amorphous In-Ga oxide (In:Ga = 1:5), O atom (bonded to 1 In and 2 Ga; 3.92 Å from the defect) at an O vacancy holding one H (charge -1; as H on metal; the missing O was bonded to 1 In and 2 Ga; nearest metals Ga at 1.3 Å, Ga at 1.8 Å, In at 2.4 Å, Ga at 3.1 Å and Ga at 3.6 Å) by DFT (r2SCAN) (remark: such values missed their lab check; a learned potential made the glass; the structure isn't a minimum in HSE06; it may ionize in a larger cell; metals trap two of the electrons, and in HSE06 such forms are almost never as stable as charge +1) => electric quadrupole coupling constant C_Q of the O-17 nucleus 5.21 MHz, electric field gradient asymmetry parameter 0.40
amorphous In-Ga oxide (In:Ga = 2:1), O atom (bonded to 3 In and 1 Ga; 2.93 Å from the defect) at interstitial H (charge -1; as a hydroxyl; nearest metals In at 2.5 Å, In at 2.6 Å, In at 2.7 Å, Ga at 2.8 Å and Ga at 3.1 Å) by HSE06 on r2SCAN geometries (remark: such values missed their lab check; a learned potential made the glass; metals trap two of the electrons, and in HSE06 such forms are almost never as stable as charge +1; includes a lasting rearrangement of the glass) => electric quadrupole coupling constant C_Q of the O-17 nucleus 2.68 MHz
amorphous oxide of In and Zn in the atomic ratio 1:2, O atom (bonded to 1 In and 3 Zn at 1.96 to 2.16 Å), sample 4, generated by quenching, no defect introduced by r2SCAN with semicore states (remark: such values missed their lab check; a learned potential made the glass) => electric quadrupole coupling constant C_Q of the O-17 nucleus -1.67 MHz
non-crystalline In–Ga–Zn oxide with [In]:[Ga]:[Zn] = 2:3:1, O atom (bonded to 3 Ga; 2.92 Å from the defect) at an O vacancy holding two H (charge +2; as one H on metal and a hydroxyl; the missing O was bonded to 2 In and 2 Ga; nearest metals Ga at 1.9 Å, Ga at 2.4 Å, In at 2.5 Å, In at 3.0 Å and In at 3.4 Å) by HSE06 on r2SCAN geometries (remark: such values missed their lab check; a learned potential made the glass) => electric quadrupole coupling constant C_Q of the O-17 nucleus 6.62 MHz
amorphous oxide of In and Zn in the atomic ratio 5:1, O atom (bonded to 3 In; to 4 In without the defect; 1.76 Å from the defect) at an O vacancy (charge +2; the missing O was bonded to 3 In; nearest metals In at 1.9 Å, In at 2.1 Å, In at 3.0 Å, In at 3.6 Å and In at 3.7 Å) by LAK on r2SCAN geometries (remark: such values missed their lab check; a learned potential made the glass; includes a lasting rearrangement of the glass) => electric quadrupole coupling constant C_Q of the O-17 nucleus 5.67 MHz
amorphous oxide of Ga and Zn in the atomic ratio 1:2, O atom (bonded to 2 Ga and 1 Zn; 3.45 Å from the defect) at an O vacancy (charge +2; the missing O was bonded to 1 Ga and 2 Zn; nearest metals Ga at 1.9 Å, Zn at 2.6 Å, Zn at 3.0 Å, Ga at 3.0 Å and Zn at 3.6 Å) by LAK on r2SCAN geometries (remark: such values missed their lab check; a learned potential made the glass) => electric quadrupole coupling constant C_Q of the O-17 nucleus 4.19 MHz
amorphous oxide of Ga and Zn in the atomic ratio 1:1, O atom (bonded to 3 Ga; 2.97 Å from the defect) at an O vacancy holding one H (charge +1; as H on metal; the missing O was bonded to 1 Ga and 2 Zn; nearest metals Zn at 1.6 Å, Zn at 1.9 Å, Ga at 2.8 Å, Ga at 3.2 Å and Ga at 3.4 Å) by LAK on r2SCAN geometries (remark: such values missed their lab check; a learned potential made the glass; includes a lasting rearrangement of the glass) => electric quadrupole coupling constant C_Q of the O-17 nucleus 4.52 MHz
amorphous oxide of In and Ga in the atomic ratio 1:2, O atom (bonded to 2 In and 2 Ga; 2.49 Å from the defect) at interstitial H (charge +1; as a hydroxyl; nearest metals Ga at 2.3 Å, In at 2.6 Å, In at 2.6 Å, Ga at 2.7 Å and Ga at 2.7 Å) by DFT (r2SCAN) (remark: such values missed their lab check; a learned potential made the glass) => electric quadrupole coupling constant C_Q of the O-17 nucleus 1.01 MHz, electric field gradient asymmetry parameter 0.70
amorphous In-Ga-Zn oxide (In:Ga:Zn = 1:3:6), O atom (bonded to 1 In, 1 Ga and 2 Zn; 2.89 Å from the defect) at an O vacancy with one H 2.3 Å away (charge -1; as H on metal; the missing O was bonded to 1 Ga and 3 Zn; the metals nearest to the vacant site are Ga at 1.5 Å, Zn at 1.7 Å, Zn at 1.7 Å, Zn at 2.6 Å and In at 3.4 Å) by DFT (r2SCAN) (remark: such values missed their lab check; a learned potential made the glass; metals trap two of the electrons, and in HSE06 such forms are almost never as stable as charge +1) => electric quadrupole coupling constant C_Q of the O-17 nucleus 2.45 MHz, electric field gradient asymmetry parameter 0.88
low-density amorphous InGaZnO₄ (5.53 g/cm³), O atom (bonded to 2 In and 1 Ga; 3.67 Å from the defect) at interstitial H (charge -1; as H on metal; nearest metals Ga at 1.5 Å, Ga at 2.7 Å, Ga at 2.8 Å, Ga at 3.2 Å and Zn at 3.3 Å) by DFT (r2SCAN) (remark: such values missed their lab check; a learned potential made the glass; usually not the lowest form at this charge; includes a lasting rearrangement of the glass) => electric quadrupole coupling constant C_Q of the O-17 nucleus 3.96 MHz, electric field gradient asymmetry parameter 0.08
amorphous oxide of Ga and Zn in the atomic ratio 2:1, O atom (bonded to 3 Ga; to 2 Ga and 1 Zn without the defect; 3.74 Å from the defect) at an O vacancy (charge +2; the missing O was bonded to 2 Ga and 1 Zn; nearest metals Ga at 2.3 Å, Ga at 2.5 Å, Ga at 2.6 Å, Zn at 3.1 Å and Ga at 3.4 Å) by DFT (r2SCAN) (remark: such values missed their lab check; a learned potential made the glass) => electric quadrupole coupling constant C_Q of the O-17 nucleus -4.90 MHz, electric field gradient asymmetry parameter 0.62
non-crystalline In–Ga–Zn oxide with [In]:[Ga]:[Zn] = 1:4:1, O atom (bonded to 1 In and 2 Ga; 3.06 Å from the defect) at interstitial H (charge -1; as a hydroxyl; nearest metals Ga at 2.3 Å, Ga at 2.4 Å, Ga at 2.6 Å, Ga at 2.7 Å and Ga at 2.8 Å) by HSE06 on r2SCAN geometries (remark: such values missed their lab check; a learned potential made the glass; metals trap two of the electrons, and in HSE06 such forms are almost never as stable as charge +1; includes a lasting rearrangement of the glass) => electric quadrupole coupling constant C_Q of the O-17 nucleus 4.86 MHz
amorphous In-Zn oxide (In:Zn = 1:3), O atom (bonded to 1 In and 3 Zn; 3.11 Å from the defect) at an O vacancy holding one H (charge +1; as H on metal; the missing O was bonded to 4 Zn; nearest metals Zn at 1.9 Å, Zn at 2.0 Å, Zn at 2.1 Å, Zn at 2.7 Å and Zn at 3.4 Å) by LAK on r2SCAN geometries (remark: such values missed their lab check; a learned potential made the glass) => electric quadrupole coupling constant C_Q of the O-17 nucleus -3.06 MHz
amorphous In-Zn oxide (In:Zn = 2:1), O atom (bonded to 3 In and 1 Zn; 3.06 Å from the defect) at an O vacancy holding two H (charge 0; as two H on metals; the missing O was bonded to 3 In and 1 Zn; nearest metals In at 2.0 Å, In at 2.1 Å, In at 2.4 Å, Zn at 2.7 Å and In at 3.3 Å) by LAK on r2SCAN geometries (remark: such values missed their lab check; a learned potential made the glass) => electric quadrupole coupling constant C_Q of the O-17 nucleus -3.27 MHz
non-crystalline In–Ga–Zn oxide with [In]:[Ga]:[Zn] = 1:1:4, O atom (bonded to 4 Zn; 2.99 Å from the defect) at interstitial H (charge -1; as a hydroxyl; nearest metals Zn at 2.3 Å, Zn at 2.5 Å, Zn at 2.5 Å, Zn at 2.6 Å and Zn at 2.9 Å) by LAK on r2SCAN geometries (remark: such values missed their lab check; a learned potential made the glass; metals trap two of the electrons, and in HSE06 such forms are almost never as stable as charge +1; includes a lasting rearrangement of the glass) => electric quadrupole coupling constant C_Q of the O-17 nucleus -1.18 MHz
amorphous In-Ga-Zn oxide (In:Ga:Zn = 3:2:1), O atom (bonded to 1 In and 2 Ga; 2.93 Å from the defect) at interstitial H (charge +1; as a hydroxyl; nearest metals Ga at 2.3 Å, Zn at 2.5 Å, Ga at 2.7 Å, In at 2.7 Å and Ga at 3.0 Å) by DFT (r2SCAN) (remark: such values missed their lab check; a learned potential made the glass) => electric quadrupole coupling constant C_Q of the O-17 nucleus 5.00 MHz, electric field gradient asymmetry parameter 0.68
amorphous In-Ga-Zn oxide (In:Ga:Zn = 5:1:3), O atom (bonded to 2 In and 1 Zn at 2.02 to 2.05 Å), defect-free, quenched sample 5 by LAK on r2SCAN geometries (remark: such values missed their lab check; a learned potential made the glass; the sign means little, as η is near 1) => electric quadrupole coupling constant C_Q of the O-17 nucleus 3.79 MHz
amorphous Ga₂O₃, O atom (bonded to 3 Ga; 2.96 Å from the defect) at an O vacancy (charge 0; the missing O was bonded to 3 Ga; nearest metals Ga at 1.4 Å, Ga at 1.8 Å, Ga at 2.2 Å, Ga at 2.8 Å and Ga at 3.0 Å) by LAK on r2SCAN geometries (remark: such values missed their lab check; a learned potential made the glass) => electric quadrupole coupling constant C_Q of the O-17 nucleus 4.95 MHz
amorphous In-Ga-Zn oxide (In:Ga:Zn = 4:1:1), O atom (neighbours Ga at 1.88 Å (which has 4 O), Ga at 1.96 Å (4 O), Zn at 2.15 Å (3 O), In at 2.16 Å (5 O); 2.33 Å from the defect) at an O vacancy (charge 0; the missing O was bonded to 2 In, 1 Ga and 1 Zn; nearest metals Zn at 1.7 Å, Ga at 2.0 Å, In at 2.4 Å, In at 2.6 Å and Ga at 3.2 Å) by HSE06 on r2SCAN geometries (remark: such values missed their lab check; a learned potential made the glass) => electric quadrupole coupling constant C_Q of the O-17 nucleus 2.76 MHz, electric field gradient asymmetry parameter 0.34
amorphous oxide of In and Zn in the atomic ratio 1:5, O atom (bonded to 2 In and 2 Zn; 2.67 Å from the defect) at an O vacancy holding one H (charge -1; as H on metal; the missing O was bonded to 2 In and 2 Zn; nearest metals Zn at 1.8 Å, Zn at 2.0 Å, In at 2.3 Å, In at 2.7 Å and Zn at 3.4 Å) by LAK on r2SCAN geometries (remark: such values missed their lab check; a learned potential made the glass; it may ionize in a larger cell; metals trap two of the electrons, and in HSE06 such forms are almost never as stable as charge +1; the sign means little, as η is near 1) => electric quadrupole coupling constant C_Q of the O-17 nucleus -2.00 MHz
non-crystalline In–Ga–Zn oxide with [In]:[Ga]:[Zn] = 1:2:1, O atom (bonded to 2 Ga and 1 Zn; 2.65 Å from the defect) at an O vacancy (charge 0; the missing O was bonded to 2 Ga and 2 Zn; nearest metals Ga at 1.3 Å, Zn at 1.8 Å, Zn at 2.0 Å, Ga at 2.4 Å and Ga at 3.2 Å) by LAK on r2SCAN geometries (remark: such values missed their lab check; a learned potential made the glass; includes a lasting rearrangement of the glass) => electric quadrupole coupling constant C_Q of the O-17 nucleus 5.36 MHz
amorphous In₂O₃, O atom (bonded to 3 In; to 4 In without the defect; 2.51 Å from the defect) at an O vacancy holding two H (charge +2; as one H on metal and a hydroxyl; the missing O was bonded to 4 In; nearest metals In at 2.0 Å, In at 2.3 Å, In at 2.4 Å, In at 2.9 Å and In at 4.0 Å) by LAK on r2SCAN geometries (remark: such values missed their lab check; a learned potential made the glass) => electric quadrupole coupling constant C_Q of the O-17 nucleus 4.54 MHz
amorphous In-Ga-Zn oxide (In:Ga:Zn = 2:1:1), O atom (bonded to 2 Ga and 1 Zn; to 1 In, 2 Ga and 1 Zn without the defect; 2.65 Å from the defect) at interstitial H (charge -1; as a hydroxyl; nearest metals Ga at 2.4 Å, In at 2.5 Å, Ga at 2.7 Å, Zn at 2.7 Å and In at 2.7 Å) by HSE06 on r2SCAN geometries (remark: such values missed their lab check; a learned potential made the glass; metals trap two of the electrons, and in HSE06 such forms are almost never as stable as charge +1; includes a lasting rearrangement of the glass) => electric quadrupole coupling constant C_Q of the O-17 nucleus -3.26 MHz
amorphous In-Ga oxide (In:Ga = 1:1), O atom (bonded to 3 Ga; 3.03 Å from the defect) at an O vacancy with one H 3.2 Å away (charge -1; as H on metal; the missing O was bonded to 3 In and 1 Ga; the metals nearest to the vacant site are Ga at 1.7 Å, In at 1.8 Å, In at 2.5 Å, Ga at 3.6 Å and Ga at 3.7 Å) by LAK on r2SCAN geometries (remark: such values missed their lab check; a learned potential made the glass; metals trap two of the electrons, and in HSE06 such forms are almost never as stable as charge +1) => electric quadrupole coupling constant C_Q of the O-17 nucleus 5.20 MHz
amorphous oxide of Ga and Zn in the atomic ratio 1:5, O atom (bonded to 3 Ga; 2.82 Å from the defect) at an O vacancy holding one H (charge +1; as H on metal; the missing O was bonded to 2 Ga and 1 Zn; nearest metals Ga at 1.7 Å, Zn at 2.0 Å, Ga at 2.9 Å, Zn at 3.1 Å and Ga at 3.4 Å) by DFT (r2SCAN) (remark: such values missed their lab check; a learned potential made the glass) => electric quadrupole coupling constant C_Q of the O-17 nucleus 5.65 MHz, electric field gradient asymmetry parameter 0.64
non-crystalline In–Ga–Zn oxide with [In]:[Ga]:[Zn] = 2:1:3, O atom (bonded to 3 In and 1 Ga; 2.75 Å from the defect) at interstitial H (charge +1; as a hydroxyl; nearest metals In at 2.5 Å, In at 2.6 Å, Ga at 2.6 Å, Zn at 2.7 Å and In at 2.7 Å) by LAK on r2SCAN geometries (remark: such values missed their lab check; a learned potential made the glass) => electric quadrupole coupling constant C_Q of the O-17 nucleus 1.95 MHz
amorphous oxide of In and Ga in the atomic ratio 3:1, O atom (bonded to 3 In and 1 Ga at 2.10 to 2.25 Å), sample 8, generated by quenching, no defect introduced by LAK on r2SCAN geometries (remark: such values missed their lab check; a learned potential made the glass) => electric quadrupole coupling constant C_Q of the O-17 nucleus 1.80 MHz
amorphous oxide of Ga and Zn in the atomic ratio 5:1, O atom (bonded to 3 Ga and 1 Zn; 2.62 Å from the defect) at interstitial H (charge -1; as H on metal; nearest metals Ga at 1.5 Å, Zn at 2.2 Å, Ga at 2.7 Å, Ga at 3.0 Å and Ga at 3.3 Å) by DFT (r2SCAN) (remark: such values missed their lab check; a learned potential made the glass; usually not the lowest form at this charge; includes a lasting rearrangement of the glass; the sign means little, as η is near 1) => electric quadrupole coupling constant C_Q of the O-17 nucleus 4.45 MHz, electric field gradient asymmetry parameter 0.92
amorphous oxide of In and Zn in the atomic ratio 1:1, O atom (bonded to 4 In; 3.27 Å from the defect) at an O vacancy (charge +2; the missing O was bonded to 3 In and 1 Zn; nearest metals In at 2.0 Å, Zn at 2.2 Å, In at 2.4 Å, In at 2.5 Å and In at 3.5 Å) by LAK on r2SCAN geometries (remark: such values missed their lab check; a learned potential made the glass) => electric quadrupole coupling constant C_Q of the O-17 nucleus -2.39 MHz